Simulation summary

Compound, Space group, System, Functional, Remark, Result
RbScS2, R-3m, "(11-20) surface, 7.6 Å film", HISS, doubtful: it includes the strain energy of another functional's geometry, surface energy 0.52 J/m2
Sr4GeTeI2, P2/m, "neutral Te-on-Sr antisite defect (next to 2 Ge, 3 I and 1 Te), 32-atom simulation cell, with respect to the elemental phases", r²SCAN+D3(BJ), -, formation energy 0.69 eV
Ti2Ir3Sn2, R3m, "(11-20) surface plane, film thickness 6.6 Å", optB88-vdW, -, work function 4.54 eV
Nb3MnS6, P6_322, -, DFT-PBEsol, -, density of states within about 0.4 eV of the Fermi level 0.363 states/eV per atom; spin polarisation near the Fermi level 52.23 %; largest spin moment on one atom 3.545 μB
AuAg2In, I4/mmm, -, DFT-HSE06, -, calculated band gap 0.00 eV
CaV2O5, Pmmn, "Al substituting for vanadium, substituted fraction x = 1/8", DFT-PBEsol, -, substitution energy -1.17 eV
Ba4IrCuZn2, P-6m2, "(11-20) surface plane, film thickness 11.1 Å", HSEsol, -, calculated band gap 0.00 eV
V2MoMn, F-43m, "(110) surface, 4.2 Å film", WC, -, density of states within about 0.2 eV of the Fermi level 1.208 states/eV per atom
Ti4C3Bi, P63/mmc, -, DFT-HSE06, -, bulk modulus 161 GPa
Sc9ZrAl2, P4/mmm, "neutral Al-on-Sc antisite defect (site 3 of 4), 24-atom simulation cell, with respect to the elemental phases", DFT (LDA), doubtful: it includes the strain energy of another functional's geometry, formation energy -0.29 eV
Ta3Mo3C4, P4mm, "neutral Mo vacancy (site 1 of 3), supercell size: 40 atoms", DFT-r2SCAN, -, density of states within about 0.4 eV of the Fermi level 0.478 states/eV per atom
Hf2Sn3S10, P-3m1, "neutral Hf vacancy, 45-atom simulation cell, with respect to the elemental phases", rev-vdW-DF2, doubtful: it includes the strain energy of another functional's geometry, formation energy 7.56 eV
InSb3S6, Cmc2_1, "sheet, 2L", PET-OMat-S+D3(BJ) (machine-learned potential), -, cleavage energy 0.62 J/m2
Ti2C, I4_1/amd, "Sn substituting for Ti, substituted fraction x = 1/16", DFT-PBEsol, -, lattice constant a 6.067 Å; lattice constant c 8.573 Å; mean distance from the doped site to its 3 nearest neighbours 2.362 Å; change in volume per atom 1.025 %
HfNi2Te3, C2/m, -, DFT-HSE06, -, calculated band gap 0.00 eV
half-Heusler TiNiGe, F-43m, "(110) surface plane, film thickness 5.9 Å", DFT-r2SCAN, -, mean distance to the nearest neighbour 2.371 Å; distance between the film's outermost nuclei 3.937 Å; shortest distance between two atoms 2.356 Å